First-principles data

| formula | system | functional | remark | result |
|---|---|---|---|---|
| stepped Mo(321) with one Mo atom at a depth of 4.0 Å replaced by H | vacancy formation included, H at the side of the vacancy | rev-vdW-DF2 | this method missed its lab check on pure metals | E_sub(H_Mo), references ½ H2 gas and solid Mo 2.51 eV |
| Cu at one N site 2.1 Å deep in the TiN(100) slab | - | BEEF-vdW on rescaled rev-vdW-DF2 geometries | the same calculation in rev-vdW-DF2 missed its lab check on pure metals | E_f(Cu_N) with μ_Cu from bulk Cu and μ_N = E(NH3, g) − 3/2 E(H2) 5.35 eV |